Simulation summary

When atomic H coadsorbed with Cp on Ru(10-15) (Cp preadsorbed at 2.4 per nm²) (simulation cell of 1.69 nm² in the surface plane) is calculated with r²SCAN+rVV10//rev-vdW-DF2 (remark: the same calculation in rev-vdW-DF2 missed its lab check on clean surfaces; the search may have missed a lower arrangement of the layer; the clean surface's cell may differ in width), the change in adsorption energy from the clean surface (positive if weaker) is 0.05 eV.
We ran optB88-vdW//rev-vdW-DF2 on Mo(N(CH3)2)4 adsorbed on Mo(110) precovered with 4.6 H per nm² (simulation cell of 1.75 nm² in the surface plane) (remark: the same calculation in rev-vdW-DF2 missed its lab check on clean surfaces; an adsorbed state may be short-lived) and found that its change in adsorption energy from the clean surface (positive if weaker) is 0.18 eV.